[r2SCAN meta-GGA] Mg3 Pd1 Rh2 in Cmmm, #65: plasma energy = 5.80 eV, rms Fermi velocity ⟨v_F²⟩^(1/2) = 7.12 ×10⁵ m/s, ρ·λ = 11.1 ×10⁻¹⁶ Ω m², smallest principal plasma frequency = 5.59 eV, ħω_p (max) = 5.98 eV, electrical resistivity times electron mean free path (ρ·λ) for transport along the best axis = 10.6 ×10⁻¹⁶ Ω m²
[r2SCAN meta-GGA] Sr3Ag3Al8 in Immm: plasma energy = 3.68 eV, rms Fermi velocity ⟨v_F²⟩^(1/2) = 5.92 ×10⁵ m/s, ρ·λ = 22.3 ×10⁻¹⁶ Ω m², smallest principal plasma frequency = 3.38 eV, ħω_p (max) = 3.88 eV, electrical resistivity times electron mean free path (ρ·λ) for transport along the best axis = 19.8 ×10⁻¹⁶ Ω m²
[r2SCAN meta-GGA] Ga9 Pd2 Yb3 in Immm, #71: plasma energy = 2.86 eV, rms Fermi velocity ⟨v_F²⟩^(1/2) = 3.28 ×10⁵ m/s, ρ·λ = 21.4 ×10⁻¹⁶ Ω m², smallest principal plasma frequency = 2.62 eV, ħω_p (max) = 3.24 eV, electrical resistivity times electron mean free path (ρ·λ) for transport along the best axis = 17.1 ×10⁻¹⁶ Ω m²
[r2SCAN meta-GGA] Bi1 Si2 Zr5 in I4/mcm, #140: plasma energy = 2.42 eV, rms Fermi velocity ⟨v_F²⟩^(1/2) = 2.39 ×10⁵ m/s, ρ·λ = 22.0 ×10⁻¹⁶ Ω m², smallest principal plasma frequency = 2.30 eV, ħω_p (max) = 2.64 eV, electrical resistivity times electron mean free path (ρ·λ) for transport along the best axis = 17.4 ×10⁻¹⁶ Ω m²
[r2SCAN meta-GGA] Cd3 Cs4 F12 Rb1 in Im3̄m, #229: plasma energy = 0.56 eV, rms Fermi velocity ⟨v_F²⟩^(1/2) = 1.13 ×10⁵ m/s, ρ·λ = 202 ×10⁻¹⁶ Ω m², spin polarization of the current = -99 %
[r2SCAN meta-GGA] Co1 Pu3 in Cmcm, #63: plasma energy = 1.41 eV, rms Fermi velocity ⟨v_F²⟩^(1/2) = 1.07 ×10⁵ m/s, ρ·λ = 30.8 ×10⁻¹⁶ Ω m², smallest principal plasma frequency = 1.23 eV, ħω_p (max) = 1.64 eV, electrical resistivity times electron mean free path (ρ·λ) for transport along the best axis = 24.1 ×10⁻¹⁶ Ω m²
[r2SCAN meta-GGA] In3 Sn4 in I4/mmm, #139: plasma energy = 9.07 eV, rms Fermi velocity ⟨v_F²⟩^(1/2) = 13.6 ×10⁵ m/s, ρ·λ = 8.61 ×10⁻¹⁶ Ω m², smallest principal plasma frequency = 8.45 eV, ħω_p (max) = 9.36 eV, electrical resistivity times electron mean free path (ρ·λ) for transport along the best axis = 7.93 ×10⁻¹⁶ Ω m²
[r2SCAN meta-GGA] Ge2 S3 Sn1 Y6 in C2/m, #12: plasma energy = 2.27 eV, rms Fermi velocity ⟨v_F²⟩^(1/2) = 4.65 ×10⁵ m/s, ρ·λ = 48.4 ×10⁻¹⁶ Ω m², smallest principal plasma frequency = 1.99 eV, ħω_p (max) = 2.55 eV, electrical resistivity times electron mean free path (ρ·λ) for transport along the best axis = 41.7 ×10⁻¹⁶ Ω m²
[r2SCAN meta-GGA] Al1 Cu1 Fe2 in F4̄3m, #216: plasma energy = 6.76 eV, rms Fermi velocity ⟨v_F²⟩^(1/2) = 6.70 ×10⁵ m/s, ρ·λ = 8.77 ×10⁻¹⁶ Ω m², spin polarization of the current = 69 %
[r2SCAN meta-GGA] Al3 Ti5 in Cmmm, #65: plasma energy = 2.41 eV, rms Fermi velocity ⟨v_F²⟩^(1/2) = 2.32 ×10⁵ m/s, ρ·λ = 20.9 ×10⁻¹⁶ Ω m², smallest principal plasma frequency = 2.13 eV, ħω_p (max) = 2.59 eV, electrical resistivity times electron mean free path (ρ·λ) for transport along the best axis = 18.3 ×10⁻¹⁶ Ω m²
[r2SCAN meta-GGA] Ag1 Ca1 In1 in Imm2, #44: plasma energy = 4.05 eV, rms Fermi velocity ⟨v_F²⟩^(1/2) = 5.61 ×10⁵ m/s, ρ·λ = 19.5 ×10⁻¹⁶ Ω m², smallest principal plasma frequency = 3.09 eV, ħω_p (max) = 4.77 eV, electrical resistivity times electron mean free path (ρ·λ) for transport along the best axis = 16.1 ×10⁻¹⁶ Ω m²
[r2SCAN meta-GGA] Ti2WAl in P4/mmm: plasma energy = 4.09 eV, rms Fermi velocity ⟨v_F²⟩^(1/2) = 4.37 ×10⁵ m/s, ρ·λ = 13.4 ×10⁻¹⁶ Ω m², smallest principal plasma frequency = 3.36 eV, ħω_p (max) = 4.41 eV, electrical resistivity times electron mean free path (ρ·λ) for transport along the best axis = 11.9 ×10⁻¹⁶ Ω m²